First-principles data

bixbyite In2O3 (Ia-3), interstitial N, charge +3, C2 symmetry by r²SCAN → average N–O bond length over 2 bonds to the defect N 1.268 angstrom, net integrated spin magnetization 0 μB
monoclinic O2Zr, Ga_Zr-N_O, defect charge +2, O site with CN = 3, C1 point symmetry by r²SCAN → average N–O bond length over 2 bonds to the defect N 1.432 angstrom, net integrated spin magnetization 0 μB
rhombohedral AlLaO3, Mg_Al-N_O, defect charge +3, C1 point symmetry by HSE06 at r²SCAN's lattice (remark: the defect has a further local mode, which wasn't calculated) → average N–O bond length over 2 bonds to the defect N 1.335 angstrom
InGaZnO4 (P2/m), N on O's site next to a vacancy of In, Ga and Zn ordered in rows, charge +2, C1 symmetry by HSE06 at r²SCAN's lattice → average N–O bond length over 2 bonds to the defect N 1.250 angstrom
sapphire (Al2O3), N_O defect, defect charge +3, C1 point symmetry by HSE06 at r²SCAN's lattice (remark: the structure may be metastable in r2SCAN) → average N–O bond length over 2 bonds to the defect N 1.465 angstrom
monoclinic HfO2 (P21/c), Sn_Hf-N_i, defect charge +2, C1 point symmetry by RPBE at r²SCAN's lattice → average N–O bond length over 2 bonds to the defect N 1.378 angstrom
cubic O3Sc2, N_O-V_Sc, defect charge +2, C1 point symmetry by RPBE at r²SCAN's lattice → average N–O bond length over 2 bonds to the defect N 1.274 angstrom